Simulation summary

Formula & Space group & System & Functional & ΔE_ads of undissociated H2 (relaxed and computed with an ML potential) [eV] \\
\hline
CuAsTe (100) & Pnma, orthorhombic & - & PET-MAD & -0.06 \\
Mg4NiTe4 (11-20) & R3m, rhombohedral & - & PET-MAD & -0.42 \\
TiW2Au & P4/nmm & (001) surface & PET-MAD & -0.06 \\